Calculated properties

Mo2C (space group Pbcn), interstitial S, most stable site, S takes a site of C and pushes that atom out, S next to 6 Mo, host C displaced off the lattice sites
functional: DFT (r2SCAN)
closest S-Mo contact: 2.28 Å
off-center displacement of S from the vacancy at the nearest ideal C site: 0.02 Å